Computed values

Formula	Symmetry	Method	Calculated band gap [eV]	measured
YTaO4	Pmma	HSE06 hybrid DFT	2.3	YTaO4 (phase not stated): optical gap 5.0 eV (luminescence excitation spectrum)